Calculated properties

GGA-PBEsol gives diffusion of the interstitial O in bulk C54 TiSi2 (remark: the same calculation in r2SCAN missed its lab check) a migration barrier of 0.36 eV.

HSE gives the point defect V_Mg in MgO (overall spin moment 4 μB when the defect charge is +2, 3 μB when it is +1) (remark: the spin is unsure; from an extrapolated curve; such values missed their lab check) a relaxation energy (charge +2, from the geometry of charge +1) of 0.87 eV and a Huang Rhys factor (charge +2, from the geometry of charge +1) of 14.

GGA-PBEsol gives the band of the O-H stretch of hydrogen-bonded OH bonded to Ge (the lower in wavenumber of 2 such; one mode per cell) at the reacting site after the step Ge-O-H* + Hf(NMe2)4 → Ge-O-Hf(NMe2)3* + HNMe2 (earlier: GeCl4 binds at O-H and loses Cl as HCl, then H2O replaces the grafted group's Cl with OH, releasing HCl (three times)) on α-cristobalite SiO2(101) with a single-silanol density of 4.9 nm⁻² (1.6 nm² supercell) (remark: not checked against measurements; the product may have lower forms; rough, from few k-points) an infrared intensity (per cell, summed over both in-plane directions) of 1200 km/mol.

r²SCAN predicts that an O atom (bonded to 4 In; 3.99 Å from the defect) at interstitial H (charge +1; as a hydroxyl; nearest metals Zn at 2.4 Å, In at 2.6 Å, Zn at 2.7 Å, In at 2.7 Å and In at 2.8 Å) in amorphous In-Zn oxide (In:Zn = 5:1) (remark: not checked against measurements; a learned potential made the glass; without the cell's charged background, about 0.2 eV higher per unit of positive charge; with the core hole its sign may differ) has an initial-state O 1s binding-energy shift (relative to its element's mean in the defect-free film) of 0.03 eV and an initial-state O 1s binding-energy shift (relative to the same atom without the defect) of 0.00 eV.

B3LYP-D4/C-PCM gives the aqueous cleavage of the Ge-Si bond of Ge(OH)-Si at a corner of a ten-atom cage cut from silicon and capped with H, as on a (111) face, with Si elsewhere (a cluster model of SiGe) by water (3 further explicit waters, in pure water, direct path with no adduct) (remark: this method missed its lab check; ωB97M-V's barriers for Ge and SiGe are far above those from measured etch rates) a Gibbs energy rise at 25 °C (between the two points that set ωB97M-V's barrier) of 160.5 kJ/mol.

HSE gives O-deficient site (V_O) with added F close to the a-HfO2/a-In3GaZn2O8 interface (at a depth of 0.5 Å in amorphous In3GaZn2O8 from interface 2) (remark: one site in one model; the defect moves or rebonds away from this site; a lower structure may be missing; not checked against measurements) a binding energy (positive if bound) relative to interstitial F 5.4 Å into the amorphous In3GaZn2O8 (Fermi level at the VBM of amorphous In3GaZn2O8) of 1.59 eV and a binding energy (positive if bound) relative to interstitial F 5.4 Å into the amorphous In3GaZn2O8 (Fermi level at mid-gap of amorphous In3GaZn2O8) of 1.59 eV.

B2GP-PLYP-D3(BJ)//ωB97X-D3(BJ) predicts that the gas-phase dissociative electron attachment e⁻ + BMe2(dmp) → BMe(dmp) + CH3⁻ (dmp: 3-dimethylaminopropyl) (remark: not checked against measurements) has a thermochemical threshold energy at 0 K of 4.01 eV.

r²SCAN ΔSCF on r²SCAN+rVV10 geometries gives a C atom (bonded to 3 H and C) of intact adsorbed HNEtMe on (2×2)-O_hcp/Ru(0001) at θ_O = 0.25 (coverage 0.99 × 10¹⁴ cm⁻²) (remark: its lab check passed, but had no case like this; the hole is probably overscreened in this small cell) a core-level C 1s binding energy (from the Fermi level, calibrated to one measured line) of 285.23 eV.

HSE predicts that the O_i–Se_Si center in Si (most stable configuration of each charge state) has a transition level above the valence band top at a hydrostatic volume change of -1.5% (+2/+1) of 0.573 eV, a transition level above the valence band top at a hydrostatic volume change of +1.5% (+2/+1) of 0.581 eV, a transition level above the valence band top at -2% biaxial strain in the (001) plane in the most favourable orientation (+2/+1) of 0.415 eV, a transition level above the valence band top at +2% biaxial strain in the (001) plane in the most favourable orientation (+2/+1) of 0.386 eV, a transition level above the valence band top at -1% strain under uniaxial stress along [110] in the most favourable orientation (+2/+1) of 0.497 eV and a transition level above the valence band top at +1% strain under uniaxial stress along [110] in the most favourable orientation (+2/+1) of 0.520 eV.

RPBE//rev-vdW-DF2 gives SiH3(ads) on Rh(111) at a preadsorbed hfac coverage of 1.3 nm⁻² (1.57 nm² cell, hfac: hexafluoroacetylacetonate) (remark: the same calculation in rev-vdW-DF2 missed its lab check on clean surfaces) a formation energy (against SiH4(g) and H2(g)) of -1.61 eV.

r²SCAN with a full core hole predicts that an O atom (neighbours Ga at 1.82 Å (which has 4 O), Ga at 1.95 Å (4 O), Zn at 1.99 Å (4 O)) in amorphous gallium zinc oxide with an atomic Ga:Zn ratio of 5:1 (sample 6, generated by quenching, no defect introduced, smeared by 1 eV, energy axis anchored to the peak position measured for ZnO) (remark: not checked against measurements; a learned potential made the glass) has a peak cross-section of the O K-edge absorption (1st of 5 peaks) of 1.02 Mb, a peak cross-section of the O K-edge absorption (2nd of 5 peaks) of 0.81 Mb, a peak cross-section of the O K-edge absorption (3rd of 5 peaks) of 0.68 Mb, a peak cross-section of the O K-edge absorption (4th of 5 peaks) of 0.60 Mb and a peak cross-section of the O K-edge absorption (5th of 5 peaks) of 0.48 Mb.

r²SCAN+rVV10//rev-vdW-DF2 gives the step in which adsorbed CH2CHCHCH2 and adsorbed O react to give adsorbed CH2CHCHCH and adsorbed OH on Ir(100) (remark: not checked against measurements) a reaction energy (each species adsorbed separately) of -0.42 eV.

r²SCAN+rVV10 on r²SCAN geometries gives an interstitial Mg solute atom in hydrogenated amorphous silicon carbonitride SiCN:H (21% H) (EF − E_VBM = Eg/2) (remark: not checked against measurements; the glass is a bond-switching model; no lower charge was tried; the guest binds to a flaw of the glass in some cells) a most stable charge state of 0.00 e.

PBE0-D3(BJ) on r²SCAN+rVV10 geometries predicts that the reaction Zn-O + CH3OH → Zn-OCH3 + H-O of one molecule with one Zn-O bond in InGaZnO4 glass (at one 1.97 Å bond of the attacked ZnO4 unit, selected for low transition-state energy, the leaving O bound to 2 Zn and 2 In at 84°, 113° and 166° from the bond) (remark: the same calculation in r2SCAN+rVV10 missed its lab check on reaction energies; a learned potential made the glass; other bonds change too; the search is unsure in glasses with a metal) has a reaction energy (from the free gas and the empty glass, negative if favourable) of 0.55 eV.

LAK on r²SCAN geometries gives an O atom (bonded to 4 In; 3.34 Å from the defect) at an O vacancy holding one H (charge +1; as H on metal; the missing O was bonded to 3 In and 1 Ga; nearest metals Ga at 1.9 Å, In at 2.3 Å, In at 2.5 Å, In at 2.8 Å and In at 3.5 Å) in amorphous multicomponent oxide with In, Ga and Zn cations in a mole ratio of 10:1:1 (remark: such values missed their lab check; a learned potential made the glass) a quadrupole coupling C_Q of ¹⁷O of 3.41 MHz.

ωB97M-V//ωB97X-D3(BJ) predicts that the gas-phase oxidative addition Rh(EtCp) + CH4 → RhH(EtCp)(CH3) has a Eckart tunneling factor at the highest transition state (100 °C, singlet path) of 1.3, a Eckart tunneling factor at the highest transition state (200 °C, singlet path) of 1.2, a Eckart tunneling factor at the highest transition state (300 °C, singlet path) of 1.1 and a Eckart tunneling factor at the highest transition state (400 °C, singlet path) of 1.1.

r²SCAN predicts that an O atom (bonded to 2 In, 1 Ga and 1 Zn at 1.82 to 2.53 Å) in amorphous multicomponent oxide with In, Ga and Zn cations in a mole ratio of 2:1:2 (quenched sample no. 5, free of defects) (remark: such values missed their lab check; a learned potential made the glass) has a quadrupole coupling C_Q of ¹⁷O of 2.83 MHz and a field-gradient asymmetry η of 0.15.

r²SCAN on HSE06 geometries predicts that the V_In–Si_In center in InP (charge -1, spin 1/2, about C1 symmetry, nucleus: P with 3 In at 2.55 to 2.56 Å, with the most spin) (remark: the isotropic part lacks core polarization) has an isotropic ³¹P hyperfine coupling a of 406 MHz and an axial ³¹P hyperfine coupling b (A∥ = a + 2b) of 221 MHz.

harmonic transition-state theory on RPBE//rev-vdW-DF2 gives MoO2Cl2(ads) → MoOCl2(ads) + O(ads) on Mo3Si(110) (Si termination, I precoverage 5.9 nm⁻²) (1.35 nm² surface supercell) (remark: the barrier may be far too high, as the path may not begin at the reactant's lowest pose; the saddle has no imaginary mode on a rigid slab; the layer rearranges into a higher form than its reference, and a lower one may exist; may be too fast, as any rise to the separated fragments isn't counted) a log10 of the reaction probability per collision from the gas (300 °C, if the layer doesn't block it) of -28.6.

DD-PBE0 on HSE06 geometries predicts that the Ga_As–Ga_As center in GaAs (charge +1, spin 1/2, about Cs symmetry, nucleus: Ga with 4 Ga at 2.56 to 2.91 Å, part of the defect and with the most spin) (remark: the ground state is unsure) has a net spin on the atom (in its Voronoi cell) of 0.215 electrons.

r²SCAN+rVV10 predicts that a surface Ge atom (bonded to Si and 2 Ge, and to Si of the adsorbate; 0.4 Å below the adsorbate-free surface's top heavy atom) beside intact adsorbed Si2Cl6 on Si0.5Ge0.5(100)-p(2×2) (clean, asymmetric-dimer model) (coverage 0.82 × 10¹⁴ cm⁻²) (remark: one random arrangement of the alloy; at best metastable, as a reacted form is lower) has a bond length Ge-Si of 2.45 Å, a shortest bond length Ge-Ge of 2.45 Å, a longest bond length Ge-Ge of 2.46 Å and a bond length Ge-Si (to the adsorbate) of 2.42 Å.

r²SCAN predicts that rhenium segregated at the W(001)∥TiN(001) coincidence interface (substituting on the most open W site, one solute atom per 0.80 nm², matched at 8:9 surface cells, rotated by 45°, TiN strained by -0.2% and -0.2%) (remark: not checked against measurements; an idealized interface, with no sites tried inside the TiN) has a segregation energy from a substitutional site in bulk W (negative if bound) of -0.27 eV.

PBE0-D3(BJ)/SMD//B3LYP-D4 predicts that the aqueous cleavage of the Si-O bond of Si(OH)3-OH by HF2⁻ (6 further explicit waters, etchant at 1 mol/L, associative path) (remark: this method missed its lab check) has a Gibbs energy of the reactant complex relative to the separated reactants (25 °C) of 9.6 kJ/mol, a Gibbs energy of the first transition state relative to the separated reactants (Si-F forms, 25 °C) of 50.8 kJ/mol, a Gibbs energy of the first intermediate relative to the separated reactants (adduct, 25 °C) of 38.4 kJ/mol, a Gibbs energy of the second intermediate relative to the separated reactants (adduct, 25 °C) of 26.0 kJ/mol, a Gibbs energy of the third transition state relative to the separated reactants (Si-O breaks, 25 °C) of 32.8 kJ/mol and a Gibbs energy of the product complex relative to the separated reactants (25 °C) of -8.2 kJ/mol.

r²SCAN gives an O atom (bonded to 2 In and 1 Ga at 1.86 to 2.20 Å) in amorphous multicomponent oxide with In, Ga and Zn cations in a mole ratio of 3:2:1 (quenched sample no. 5, free of defects) (remark: such values missed their lab check; a learned potential made the glass) a quadrupole coupling C_Q of ¹⁷O of 4.34 MHz and a field-gradient asymmetry η of 0.57.

harmonic transition-state theory on optB88-vdW//rev-vdW-DF2 gives the splitting of Si3H8* into SiH3SiH2* and SiH3* on the silicon-terminated (10-12) face of NbSi2 already carrying 6.5 adsorbed bromine atoms per square nanometer (1.53 nm² surface supercell) (remark: the same calculation in rev-vdW-DF2 missed its lab check on clean surfaces' barriers; the surface itself rearranges; an adsorbed state may be short-lived; the layer rearranges into a higher form than its reference, and a lower one may exist; only an estimate, as no saddle converged) a log10 of the forward rate constant in s⁻¹ (200 °C) of -17.1, a log10 of the forward rate constant in s⁻¹ (300 °C) of -12.5 and a log10 of the forward rate constant in s⁻¹ (400 °C) of -9.4.

HISS predicts that the V_Ga–Mg_Ga center in GaN (total spin moment of 0 μB in the 0 charge state and 1 μB in the -1 charge state, with a metastable structure in the -1 charge state) (remark: from an extrapolated curve; such barriers missed their lab check, and real ones can be far lower) has a classical capture barrier from the configuration-coordinate curves (hole capture at charge -1) of 0.30 eV.

rev-vdW-DF2//r²SCAN+rVV10 gives the ligand transfer F* + SiCl3(CH3) → Cl* + SiFCl2(CH3), which hands Cl to a top Mg atom (originally bonded to 5 F) on MgF2(110) (surface unit cell of 1.58 nm²) (remark: r2SCAN+rVV10 missed its lab check on barriers; a more strongly bound state lies off this path) an overall barrier (largest rise from any state to a later one, desorption included) of 0.80 eV.

PBEsol on r²SCAN geometries gives vacancy-mediated migration of beryllium in Al3Ni2 (space group P-3m1) (on the Ni sublattice, in a pair with one Ni vacancy) (remark: not checked against measurements; the whole cell distorts, so it may depend on the cell's size; an upper bound; activation energies built on it missed their lab check) a migration barrier (within the (001) plane) of 2.52 eV, a upper bound on the migration barrier (in all three dimensions) of 2.71 eV and a top of the highest hop in which the guest moves (above the lowest guest-vacancy pair) of 2.22 eV.

rev-vdW-DF2 gives Co(CH3CH(CH3)NCHCNCH(CH3)CH3)(iPr-dad) adsorbed on Co/Si-terminated CoSi2(110) (iPr-dad: 1,4-diisopropyl-1,4-diazabutadiene) a shortest bond from adsorbate Co to surface Si of 2.16 Å, a shortest bond from adsorbate Co to surface Co of 2.51 Å, a shortest bond from adsorbate N to surface Co of 2.02 Å, a shortest bond from adsorbate N to surface Si of 1.86 Å, a shortest bond from adsorbate C to surface Si of 1.89 Å and a longest C-C bond length within the adsorbate of 1.53 Å.

rev-vdW-DF2 predicts that the band of the bend of NH bonded to two Si (the lower in wavenumber of 2 such; one mode per cell) at the reacting site before the step N-HfCl(NH2)2* + NH3 → N-Hf(NH2)3* + HCl (earlier: HfCl4 binds at N-H and loses Cl as HCl, then NH3 replaces the grafted group's Cl with NH2, releasing HCl (twice)) on β-Si3N4(0001) surface terminated with 6.0 NH2 and 6.0 NH per nm² (1.5 nm² supercell) (remark: not checked against measurements; less sure, as it couples to atoms that were held) has an infrared intensity (per cell, field normal to the surface) of 3.1 km/mol.

ωB97M-V//ωB97X-D3(BJ) gives the gas-phase abstraction MoH2(EtCp)2 + CH3 → MoH(EtCp)2 + CH4 (remark: this method missed its lab check on transition metals' reaction enthalpies) a reaction enthalpy at 298 K of -163.0 kJ/mol, a Gibbs energy of reaction at 100 °C and 1 bar of -160.4 kJ/mol, a Gibbs energy of reaction at 200 °C and 1 bar of -159.2 kJ/mol, a Gibbs energy of reaction at 300 °C and 1 bar of -157.8 kJ/mol and a Gibbs energy of reaction at 400 °C and 1 bar of -156.2 kJ/mol.

r²SCAN gives Ru at the Σ9 (111)/(-1-15)[1-10] asymmetric tilt grain boundary in fcc Cu (areal solute density 1.0 atoms/nm²) (remark: this method missed its lab check; a lower structure may exist) a segregation energy from its most stable site in bulk Cu (negative if bound) (most stable site) of -0.15 eV.